Task: estimate the DFT (LDA) result for MnTaVGe (F-43m) (in the unit cell of VCrMnGe).
Answer: DOS within ~0.2 eV of EF 0.955 states/eV per atom, average vF 3.047 10⁵ m/s and maximum site-projected spin moment 0.000 μB

Task: estimate the HSE12s result for Cu3Se2 (R32) (biaxially strained by +3.6% in the (0001) plane, cell otherwise fixed).
Answer: DOS within ~0.2 eV of EF 0.608 states/eV per atom

Task: estimate the BLYP result for Zn5CaAs4 (P-3m1).
Answer: DOS within ~0.2 eV of EF 0.168 states/eV per atom

Q: What does DFT (PBEsol) give for ScInSe2O8 (P-3m1)?
A: The median energy of optical transitions is 6.944 eV.

Q: What does Stillinger-Weber (force field) give for Cd4S2SeTe (P3m1) (-3% uniaxial strain parallel to [0001])?
A: The volume per atom is 27.2 Å³ per atom.

Q: What does rVV10 give for Ti3ZrTe8 (R-3m)?
A: The bulk modulus B0 is 29 GPa.

Task: estimate the DFT (LDA) result for PtMn3Fe2 (P-3m1).
Answer: net magnetization 1.80 μ_B/atom

Q: What does DFT (r2SCAN) give for Mn2SrN3 (Cmcm) (ε_biax = -2.25% in the (010) plane)?
A: The DOS within ~0.4 eV of EF is 0.590 states/eV per atom and the half-trace of the in-plane stress tensor (compression negative) is -1.469 GPa.

Task: estimate the DFT (LDA) result for NaGaS2 (I-42d).
Answer: volume per atom 21.9 Å³ per atom

Task: estimate the r2SCAN+D3(BJ) result for Sn2TiHfS8 (P3m1).
Answer: formation energy -1.14 eV per atom

Task: estimate the G0W0+BSE result for CuNCO (P21/m) (+1.5% biaxial strain in the (001) plane, other dimensions held).
Answer: electron–hole binding energy of the lowest direct excitonic state 1.398 eV, lowest optically allowed excitonic transition energy 4.333 eV and index of refraction at 589 nm (excitons included) 1.905

Q: What does DFT (LDA) give for K3TaSe4 (I-42m)?
A: The volume per atom is 38.0 Å³ per atom.